When Au substituting for Pt (site 3 of 4) in MnFe4Pt4Ni (space group P4mm) (6.25% Au) is calculated with r²SCAN (remark: not the ground state), the lattice parameter a is 2.740 Å, the c lattice constant is 18.18 Å, the average distance from the dopant site to its 12 nearest neighbors is 2.735 Å and the lattice volume change on a per-atom basis is 0.364 %.

Measurements on O7Sr3Ti2 (I4/mmm) find a = 3.9, c = 20.38 Å (O7Sr3Ti2 type). We ran HSE on n = 2 Ruddlesden–Popper O7Sr3Ti2 and found that its lattice parameter a is 3.895 Å, its c lattice constant is 20.33 Å, its D_calc is 5.069 g/cm^3, its mean distance to the closest neighbouring atom is 2.107 Å and its average distance between Sr and its 9 nearest neighbours is 2.706 Å.

When Sb_Pb in MgPbSn2Te4 (space group No. 10) (site fraction 1/4) is calculated with r²SCAN, the lattice parameter a is 7.733 Å, the b lattice parameter is 4.459 Å, the c lattice constant is 7.773 Å, the average distance from the dopant site to its 6 nearest neighbors is 3.132 Å and the lattice volume change on a per-atom basis is -0.774 %.

We ran r²SCAN+D3(BJ) on Pt3Se7TeZr (space group No. 156) and found that its lattice parameter a is 3.774 Å and its c lattice constant is 22.19 Å.

We ran r²SCAN+rVV10 on CdClF2Tl (space group No. 99) and found that its lattice parameter a is 4.413 Å and its c lattice constant is 5.308 Å.

We ran HSE on Ag2SnSTe2 (space group Cmc21) and found that its lattice parameter a is 13.53 Å, its b lattice parameter is 7.600 Å, its c lattice constant is 7.087 Å, its D_calc is 5.665 g/cm^3, its mean distance to the closest neighbouring atom is 2.601 Å and its average distance between Sn and its 4 nearest neighbours is 2.617 Å.

We ran GGA-PBEsol on Sb_Te (site 1 of 5) in ordered GeS0.375Te0.625 (space group No. 6) (site fraction 1/10) and found that its lattice parameter a is 4.167 Å, its b lattice parameter is 4.009 Å, its c lattice constant is 22.89 Å, its average distance from the dopant site to its 6 nearest neighbors is 2.900 Å and its lattice volume change on a per-atom basis is -0.410 %.

We ran r²SCAN on Pb_In (site 2 of 2) in ordered Sc4.5In1.5N (space group No. 164) (site fraction 1/6) and found that its lattice parameter a is 6.352 Å, its c lattice constant is 7.797 Å, its average distance from the dopant site to its 12 nearest neighbors is 3.190 Å and its lattice volume change on a per-atom basis is 0.221 %.

When Re_Sc in yttrium scandate (space group No. 62) (site fraction 1/8) is calculated with HSE, the lattice parameter a is 5.724 Å, the b lattice parameter is 7.854 Å, the c lattice constant is 5.397 Å, the average distance from the dopant site to its 6 nearest neighbors is 2.087 Å and the lattice volume change on a per-atom basis is -0.532 %.

When Ga_Cd in CdPb3S2Te2 (space group No. 6) (site fraction 1/4) is calculated with r²SCAN, the lattice parameter a is 7.541 Å, the b lattice parameter is 4.399 Å, the c lattice constant is 7.579 Å, the average distance from the dopant site to its 3 nearest neighbors is 2.647 Å and the lattice volume change on a per-atom basis is 1.457 %.

When Fe2GaSi (space group P4/mmm) is calculated with GGA-PBEsol, the lattice parameter a is 2.768 Å and the c lattice constant is 5.666 Å.

We ran r²SCAN on Cu_Pd (6-fold site) in Pd2Se3Tl (space group No. 164) (site fraction 1/12) and found that its lattice parameter a is 7.418 Å, its c lattice constant is 5.819 Å, its average distance from the dopant site to its 6 nearest neighbors is 2.507 Å and its lattice volume change on a per-atom basis is -2.492 %.

When Ca substituting for Ba (site 1 of 2) in Ba3W2O9 (space group R-3m) (1 in 12) is calculated with HSE, the lattice parameter a is 5.700 Å, the c lattice constant is 20.94 Å, the average distance from the dopant site to its 12 nearest neighbors is 2.758 Å and the lattice volume change on a per-atom basis is -1.044 %.

When Al4CaMg8 (space group No. 12) is calculated with r²SCAN, the lattice parameter a is 11.44 Å, the b lattice parameter is 9.966 Å and the c lattice constant is 5.623 Å.

When Cu substituting for Fe (site 2 of 3) in Fe3Co5Pd2 (space group P3m1) (16.7% Cu) is calculated with GGA-PBEsol, the lattice parameter a is 2.563 Å, the c lattice constant is 20.52 Å, the average distance from the dopant site to its 12 nearest neighbors is 2.573 Å and the lattice volume change on a per-atom basis is -0.028 %.

We ran r²SCAN on Cd_In in InLaSc (space group No. 129) (site fraction 1/8) and found that its lattice parameter a is 4.833 Å, its c lattice constant is 7.721 Å, its average distance from the dopant site to its 9 nearest neighbors is 3.253 Å and its lattice volume change on a per-atom basis is -0.305 %.

We ran r²SCAN on In_Mg in magnesium acetylide (space group No. 136) (site fraction 1/16) and found that its lattice parameter a is 3.930 Å, its c lattice constant is 4.930 Å, its average distance from the dopant site to its 2 nearest neighbors is 2.146 Å and its lattice volume change on a per-atom basis is -0.388 %.

When Si substituting for Bi in BiCrO3 (space group Pnma) (1 in 8) is calculated with HSE (remark: not the ground state), the lattice parameter a is 5.465 Å, the b lattice parameter is 7.708 Å, the c lattice constant is 5.412 Å, the average distance from the dopant site to its 8 nearest neighbors is 2.319 Å and the lattice volume change on a per-atom basis is -1.470 %.

When AlCu3 (space group No. 71) is calculated with GGA-PBEsol, the lattice parameter a is 4.077 Å, the b lattice parameter is 4.079 Å, the c lattice constant is 5.768 Å, the D_calc is 7.535 g/cm^3, the mean distance to the closest neighbouring atom is 2.497 Å and the average distance between Al and its 8 nearest neighbours is 2.497 Å.

We ran GGA-PBEsol on MgSn2 (space group No. 189) and found that its lattice parameter a is 5.736 Å.

When NbMnRuGa (space group F-43m) is calculated with GGA-PBEsol, the lattice parameter a is 6.035 Å, the D_calc is 9.627 g/cm^3, the mean distance to the closest neighbouring atom is 2.613 Å and the average distance between Ga and its 8 nearest neighbours is 2.613 Å.

When Zr_Te in β-tellurium trioxide (site fraction 1/8) is calculated with r²SCAN, the lattice parameter a is 4.995 Å, the c lattice constant is 13.32 Å, the average distance from the dopant site to its 6 nearest neighbors is 2.052 Å and the lattice volume change on a per-atom basis is 3.987 %.

When BGa2LaRu2 (space group No. 123) is calculated with r²SCAN, the lattice parameter a is 4.197 Å and the c lattice constant is 5.629 Å.

When In5GaP6 (space group P2) is calculated with r²SCAN, the lattice parameter a is 5.831 Å, the b lattice parameter is 5.834 Å and the c lattice constant is 9.208 Å.

When Tc_Re in double perovskite Ba2CaO6Re (space group No. 87) (site fraction 1/4) is calculated with GGA-PBEsol, the lattice parameter a is 5.867 Å, the c lattice constant is 8.336 Å, the average distance from the dopant site to its 6 nearest neighbors is 1.937 Å and the lattice volume change on a per-atom basis is -0.121 %.

When Pt substituting for Au (site 1 of 3) in ScAu3O6 (space group P-1) (1 in 9) is calculated with r²SCAN, the lattice parameter a is 4.374 Å, the b lattice parameter is 5.738 Å, the c lattice constant is 5.798 Å, the average distance from the dopant site to its 4 nearest neighbors is 1.968 Å and the lattice volume change on a per-atom basis is 0.028 %.

We ran r²SCAN on Se_P (site 1 of 2) in ordered AlP0.5As0.25Sb0.25 (space group No. 82) (site fraction 1/8) and found that its lattice parameter a is 5.714 Å, its c lattice constant is 11.37 Å, its average distance from the dopant site to its 4 nearest neighbors is 2.546 Å and its lattice volume change on a per-atom basis is 0.521 %.

We ran r²SCAN on C8Ta5Ti3 (space group No. 21) and found that its lattice parameter a is 6.241 Å, its b lattice parameter is 8.831 Å and its c lattice constant is 6.248 Å.

We ran r²SCAN on Si_Ge in CoCrGe (space group No. 194) (site fraction 1/12) and found that its lattice parameter a is 4.042 Å, its c lattice constant is 5.294 Å, its average distance from the dopant site to its 11 nearest neighbors is 2.549 Å and its lattice volume change on a per-atom basis is -0.579 %.

Measurements on GeO2 (phase not stated) find a density of 4.228 g/cm³ (298 K). When germania (space group No. 62) is calculated with HSE, the lattice parameter a is 5.150 Å, the b lattice parameter is 3.738 Å, the c lattice constant is 8.011 Å, the D_calc is 4.506 g/cm^3, the mean distance to the closest neighbouring atom is 1.767 Å and the closest atom–atom distance is 1.736 Å.

We ran GGA-PBEsol on Ag7Al3 (space group P-1) and found that its lattice parameter a is 4.083 Å, its b lattice parameter is 5.639 Å, its c lattice constant is 7.502 Å, its D_calc is 8.599 g/cm^3, its mean distance to the closest neighbouring atom is 2.764 Å and its closest atom–atom distance is 2.737 Å.

When ordered Cd0.6Hg0.4S0.4Se0.6 (space group No. 160) is calculated with HSE, the lattice parameter a is 4.281 Å and the c lattice constant is 52.45 Å.